## HfPdIn2 (space group P4/mmm), neutral In-on-Pd antisite, 32-atom cell
MS-PBEl results
density of states within about 0.4 eV of the Fermi level: 0.382 states/eV per atom

## BFe (space group Cmcm), manganese substituting for iron (Mn$_{\mathrm{Fe}}$), 1 out of 12
GGA-PBEsol results
density of states within about 0.4 eV of the Fermi level: 0.729 states/eV per atom
spin polarisation near the Fermi level: -46.50 %
net spin moment of the cell: 14.27 μB
largest spin moment on one atom: 1.688 μB

## AuCTi$_{3}$ (space group Cmcm)
SOGGA11 results
density of states within about 0.4 eV of the Fermi level: 0.770 states/eV per atom

## AgAlCu$_{2}$ (space group P4mm), neutral vacant aluminum site (Va$_{\mathrm{Al}}$), periodic cell with 32 atoms
r²SCAN+SOC results
density of states within about 0.4 eV of the Fermi level: 0.276 states/eV per atom

## Ca4Au3Zn (space group Pmm2)
r²SCAN results
density of states within about 0.4 eV of the Fermi level: 0.561 states/eV per atom

## FeMn$_{3}$Ti$_{4}$ (space group P4/mmm), magnesium substituting for titanium (Mg$_{\mathrm{Ti}}$) (next to 8 Mn), 1 out of 16
r²SCAN results
remark: doubtful
density of states within about 0.4 eV of the Fermi level: 0.942 states/eV per atom
spin polarisation near the Fermi level: -43.19 %
net spin moment of the cell: 19.25 μB
largest spin moment on one atom: 3.125 μB

## MnNi$_{3}$Zn$_{2}$ (space group P4/mmm), aluminum substituting for zinc (Al$_{\mathrm{Zn}}$), 1 out of 8
GGA-PBEsol results
density of states within about 0.4 eV of the Fermi level: 0.560 states/eV per atom
spin polarisation near the Fermi level: -4.07 %
net spin moment of the cell: 16.9 μB
largest spin moment on one atom: 3.315 μB

## CNTiV (space group R3m), neutral vacant carbon site (Va$_{\mathrm{C}}$) (next to 6 V), periodic cell with 32 atoms
HSE results
density of states within about 0.4 eV of the Fermi level: 0.322 states/eV per atom